First-principles data

GGA-PBEsol gives the Ni monomer at an A step (square microfacet) on Ag(111) (remark: the same calculation in r2SCAN+rVV10 missed its lab check on metal adatoms; functionals disagree on its spin) an adatom binding energy at the foot of the step, relative to the free atom (negative if bound) of -3.957 eV.
GGA-PBEsol predicts that a Ta monomer at a close-packed step on Rh(100) (remark: the same calculation in r2SCAN+rVV10 missed its lab check on metal adatoms) has an adatom binding energy at the foot of the step, relative to the free atom (negative if bound) of -10.055 eV.
r2SCAN+rVV10 predicts that a Hf monomer at a close-packed step on Pt(100) (remark: this method missed its lab check on metal adatoms; the adatom is metastable, as it's lower once it enters or rearranges the surface; the program warned about an electronic state) has an adatom binding energy at the foot of the step, relative to the free atom (negative if bound) of -10.116 eV.
r2SCAN+rVV10 gives a single Ag adatom at a B step (with a triangular microfacet) of Au(111) (remark: this method missed its lab check on metal adatoms) an adatom binding energy at the foot of the step, relative to the free atom (negative if bound) of -3.137 eV.